Simulation summary

Formula; Space group; Method; Unit cell dimension a [Å]; Length of lattice vector b [Å]; c-axis lattice parameter [Å]
Nb₂CN; Pm, monoclinic; GGA-PBEsol; 4.410; 4.412; 6.989